Computed values

Q: What does r2SCAN meta-GGA give for an O atom (bonded to 3 In and 1 Zn; 2.60 Å from the defect) at interstitial H (charge +1; as a hydroxyl; nearest metals Zn at 2.3 Å, In at 2.5 Å, Zn at 2.6 Å, In at 2.6 Å and In at 2.8 Å) in amorphous InGaZnO_x (In/Ga/Zn molar ratio 2/2/1) (remark: such values missed their lab check; a learned potential made the glass)?
A: The ¹⁷O quadrupolar coupling constant C_Q is -2.63 MHz and the electric-field-gradient (EFG) asymmetry η is 0.57.

Task: estimate the binary-encounter-Bethe (BEB) theory on Hartree-Fock orbitals with an ωB97M-V threshold result for gaseous BCl(NEt2) (name: chloro(diethylamido)boron) (remark: not checked against measurements).
Answer: Maxwellian EII rate coefficient at kT_e = 2 eV 5e-16 m³/s, Maxwellian EII rate coefficient at kT_e = 3 eV 3.4e-15 m³/s, Maxwellian EII rate coefficient at kT_e = 5 eV 2.1e-14 m³/s and Maxwellian EII rate coefficient at kT_e = 10 eV 1.1e-13 m³/s

Q: What does r2SCAN-D4/SMD//B3LYP-D4 give for the H2F3⁻-induced splitting of the Si–N bond of the water-solvated silicon nitride cluster Si(OH)3-N(SiH3)2 (3 additional explicit H₂O, etchant at 1 mol L⁻¹, associative reaction path) (remark: this method missed its lab check; ωB97M-V's Si-N barriers are far below those from measured etch rates)?
A: The activation free energy at 25 °C (largest rise from the reactants or any earlier minimum) is 49.5 kJ mol⁻¹ and the per-bond log10 TST rate (rate in s⁻¹) for 1 M etchant at T = 25 °C is 4.1.

Q: What does r2SCAN+rVV10 give for EtOH adsorbed on Ge(100)-(2×1), with one Cl on each dimer atom (intact molecule, surface coverage 0.78 nm^-2) (remark: not checked against measurements)?
A: The adsorption energy E_ads (negative = exothermic) is -0.43 eV.

Task: estimate the transition-state theory on HSE06-D3(BJ)//r2SCAN+rVV10 result for the reaction Mo(CO)6 → Mo(CO)5* + CO at a full inhibitor layer of butyltrihydroxysilane (bound by Si(nBu)(OH)3 + H* → SiC4H11O2* + H2O; 2.8 per nm²), less one molecule per cell, on amorphous SiO2 with 4.1×10¹⁴ OH/cm² (1.45 nm² supercell, gas pressure 10 Pa) (remark: not checked against measurements; an unconfirmed saddle; one patch of a glass that a learned potential made; the slab has a lower form; with estimated vibrations).
Answer: base-10 logarithm of the unimolecular rate constant from the adsorbed state in s⁻¹ at 250 °C -0.9

Task: estimate the r2SCAN + transition-state theory with a kT/h prefactor result for V_O near the a-Al2O3/bixbyite-In2O3(001) interface (4.7 Å into the bixbyite In2O3 from interface 1, total charge +1, reaction: H in the O vacancy → the vacancy + H on a nearby anion) (remark: one path at one site in one model; not checked against measurements).
Answer: base-10 logarithm of the zero-point-corrected forward rate in s⁻¹ at 125 °C -6.5, base-10 logarithm of the zero-point-corrected forward rate in s⁻¹ at 400 °C 1.6, log10 of the reverse-reaction rate per second with zero-point vibrational energy correction, 125 °C 5.2 and log10 of the reverse-reaction rate per second with zero-point vibrational energy correction, 400 °C 8.6

Q: What does DD-PBE0 on HSE06 geometries give for a sulfur atom occupying an oxygen lattice site in monoclinic HfO2 (space group P21/c, No. 14) (charge -1, spin 1/2, on the O site with 3 Hf at a mean 2.08 Å, about C1 symmetry, nucleus: O with 4 Hf at 2.13 to 2.27 Å, 2.14 Å from the atom with the most spin)?
A: The ¹⁷O isotropic hyperfine coupling constant is 0.54 MHz, the ¹⁷O dipolar hyperfine coupling T (A∥ = a_iso + 2T) is -6.14 MHz, the ¹⁷O quadrupolar coupling constant C_Q is -0.34 MHz and the N↑ − N↓ in the atom's Voronoi cell is 0.075 electrons.

Task: estimate the harmonic transition-state theory on RPBE//rev-vdW-DF2 result for the Ru(0001) surface step *Ru(acac)2 → *Ru(CH3C(O)CHC(CH2)O)(acac) + *H (acac: acetylacetonate).
Answer: log10(k_f/s⁻¹) at 200 °C 10.7, log10(k_f/s⁻¹) at 300 °C 11.1, log10(k_f/s⁻¹) at 400 °C 11.5 and log10 of the reverse rate constant in s⁻¹ at 300 °C, per site at unit coverages 5.0